Calculated properties

HSE06 run on HfTe (P4/nmm) finished: calculated VBM–CBM gap = 0.0 eV
r²SCAN run on SrCuSbS₃ (Pbam) finished: calculated VBM–CBM gap = 1.3 eV
HSE06 run on YbInBr4 (P2/m) finished: calculated VBM–CBM gap = 0.0 eV
HSE06 run on GdCu3Mn4O12 (Im-3) finished: calculated VBM–CBM gap = 0.0 eV
r²SCAN run on Zr₅Zn (P4/mmm) finished: calculated VBM–CBM gap = 0.0 eV
HSE06 run on KPbMnBr₆ (P3̄1c) finished: calculated VBM–CBM gap = 0.6 eV
HSE06 run on RbPuGeSe₃ (P2₁/m) finished: calculated VBM–CBM gap = 1.2 eV
HSE06 run on La₂PdSb₂ (P6₃mc) finished: calculated VBM–CBM gap = 0.0 eV
r²SCAN run on Y₂Pd₃AuGe₄ (P4̄m2) finished: calculated VBM–CBM gap = 0.0 eV
r²SCAN run on CaSn₅ (P6/mmm) finished: calculated VBM–CBM gap = 0.0 eV
r²SCAN run on K₃TeO₄F (P4̄3m) finished: calculated VBM–CBM gap = 3.7 eV
r²SCAN run on CsSr₂PuO₅ (Immm) finished: calculated VBM–CBM gap = 1.1 eV